With MACE-MPA-0 (machine-learned potential), we obtain for Mg₃SiO (Imma, no. 74) (remark: doubtful) an E_form of -1.03 eV per atom.

With HSE06+D3(BJ), we obtain for ZrNbSe₄ (P2/m, no. 10) (remark: doubtful: it includes the strain energy of another functional's geometry) an E_form of -1.17 eV per atom.

With PET-OMAD-S (machine-learned potential), we obtain for ordered ZnSn₀.₇₅Si₀.₂₅P₂ (C2, no. 5) an E_form of -0.21 eV per atom.

With PET-OMat-S (machine-learned potential), we obtain for Hf₃CoGa₃ (C2/m, no. 12) an E_form of -0.49 eV per atom.

With LDA, we obtain for V₂SnO₆ (P-31m, no. 162) (remark: doubtful: it includes the strain energy of another functional's geometry) an E_form of -2.50 eV per atom.

With AM05, we obtain for Mg5In (Amm2) (remark: doubtful: it includes the strain energy of another functional's geometry) an E_form of -0.04 eV per atom.

Calculations on CaMgAgGa (F-43m, no. 216) with PBEsol yield an E_form of -0.30 eV per atom.

Calculations on FrLuSe2 (R-3m) with PET-MAD-S 1.6+D3(BJ) (machine-learned potential) yield an E_form of -1.86 eV per atom.

With MACE-MPA-0 (machine-learned potential), we obtain for Bi₄Y₃InO₁₂ (P1, no. 1) an E_form of -2.27 eV per atom.

Calculations on Ag₂SbS₃ (Imm2, no. 44) with PET-MAD-S 1.6 (machine-learned potential) yield an E_form of -0.21 eV per atom.

Calculations on ordered Ta₀.₅Nb₀.₅C (I4₁/amd, no. 141) with OFR2 (remark: doubtful: it includes the strain energy of another functional's geometry) yield an E_form of -0.71 eV per atom.

With optB88-vdW, we obtain for cubic Y₂O₃ (Ia-3, no. 206) (remark: doubtful: it includes the strain energy of another functional's geometry) an E_form of -3.96 eV per atom. In experiments on Y2O3 (Ia-3), the formation enthalpy is -1906.7 kJ/mol.